formula; symmetry; case; functional; result
Ba5SrLa2In8; I4/mmm; -; WC; N(E) within ~0.4 eV of EF 0.728 states/eV per atom
Hf5N4; I4/m; -; DFT (r2SCAN); V/N 13 A^3/atom
SeOH2; Pca21; under an applied pressure of 3 GPa; rev-vdW-DF2; V/N 11 A^3/atom
Ni2Ge2TeSe; P21; -; DFT (PBEsol); enthalpy of formation -0.2 eV/atom